DFT results

| compound | case | functional | remark | co-adsorption energy of both molecules before reaction (negative if bound) [eV] |
|---|---|---|---|---|
| α-cristobalite SiO2(101) with 4.9 single silanols per nm² | etch step (*O)3Si(NH2) + HF(g) + H2O(g) → (*O)2SiF(NH2) + *OH + H2O(g) (HF breaking the Si-O back bond, with H2O as the proton's relay), 1.63 nm² cell | HSE06-D3(BJ)//r2SCAN+rVV10 | not checked against measurements; a proton is already shared or passed in the adsorbed state; other bonds change too | -1.55 |